At the DFT-r2SCAN level, Fe₂VS₄ (P1̄) shows a D_calc of 4.16 g cm⁻³, a ΔE vs. competing phases of 63 meV atom⁻¹, an E_coh of 4.42 eV/atom and a DOS at EF of 0.44 per eV per atom.